Calculated properties

With PBEsol, we obtain for CsCl-type MgAg (under 10 GPa) a bulk modulus B of 117 GPa. As measured, MgAg (beta', Pm-3m) at ambient pressure has a bulk modulus of 64.8 GPa (single crystal, 350 K, from single-crystal elastic constants).
With PET-OMAD-S (machine-learned potential), we obtain for NaLi3I4 (Pm-3m) a cell volume per atom of 27.7 Å³ per atom.